First-principles data

Compound  Symmetry  Functional  Remark  Enthalpy of mixing ΔH_mix from the Pm end members Ga2AlN3 and Ga2AlAs3 [meV atom⁻¹]
Ga2AlAs2N  Pm  revPBE+D3(BJ)  doubtful: it includes the strain energy of another functional's geometry  219.7